Computed values

compound; space group; case; method; valence band maximum below the vacuum level [eV]
Pb3S2Se; P-3m1, no. 164; (11-20)-oriented surface, slab thickness = 8.4 Å; LAK; 4.76